Simulation summary

Compound  Symmetry  System  Method  Remark  Enthalpy referenced to the sphalerite-type structure [meV per atom]
MnTe (manganese(II) telluride)  P6_3/mmc, #194  P = 3 GPa  DFT (LDA)  doubtful  -483.1
wurtzite silicon carbide  -  P = 10 GPa  DFT-PBE  -  3.39
SnGe  P6_3mc, #186  P = 6 GPa  PW91  doubtful: it includes the strain energy of another functional's geometry  14.99
TaGe  P6_3/mmc, #194  at 4 GPa, starting from the wurtzite structure  PET-OMAD-S (machine-learned potential)  -  -780.1